Calculated properties

monoclinic Cu4Si2SeS5 (space group #8) by DFT (r2SCAN) → total magnetic moment per atom 0.00 Bohr magnetons per atom
cubic Mg2CoH4 (space group #227) by DFT (r2SCAN) → total magnetic moment per atom 0.16 Bohr magnetons per atom
rhombohedral CdGe2O2N2 (space group #166) by HSE06+D3 → total magnetic moment per atom 0.00 Bohr magnetons per atom
CrRu3B8 (space group P-6m2) by DFT-PBEsol → total magnetic moment per atom 0.00 Bohr magnetons per atom
monoclinic MgBe3Te4 (space group #4) by r2SCAN+rVV10 → total magnetic moment per atom 0.00 Bohr magnetons per atom
La2NiZnP4 (space group I-42d) by DFT (r2SCAN) → total magnetic moment per atom 0.00 Bohr magnetons per atom
trigonal Ti2NbCN2 (space group #164) by DFT (r2SCAN) → total magnetic moment per atom 0.00 Bohr magnetons per atom
trigonal LaScNb6O12 (space group #162) by r2SCANh → total magnetic moment per atom 0.00 Bohr magnetons per atom
cubic NdHO (space group #216) by r2SCAN+rVV10 (remark: 4f moments left out) → total magnetic moment per atom 0.00 Bohr magnetons per atom
MnFeNi8 (space group P4/m) by DFT (r2SCAN) → total magnetic moment per atom 1.23 Bohr magnetons per atom
Ba3Rh3Al2 (space group P-62m) by vdW-DF3-opt2 → total magnetic moment per atom 0.00 Bohr magnetons per atom
trigonal Ag2TeCl6 (space group #162) by r2SCAN+rVV10 → total magnetic moment per atom 0.00 Bohr magnetons per atom
rhombohedral Sr3PbO4 (space group #160) by DFT (r2SCAN) → total magnetic moment per atom 0.00 Bohr magnetons per atom
cubic Mg3TiNi8Ga3Ge (space group #221) by DFT (r2SCAN) → total magnetic moment per atom 0.00 Bohr magnetons per atom
trigonal Hg2TaNbO6 (space group #143) by hybrid DFT (HSE06) → total magnetic moment per atom 0.00 Bohr magnetons per atom
InTa2AsSe2 (space group P-6m2) by r2SCAN+rVV10 → total magnetic moment per atom 0.00 Bohr magnetons per atom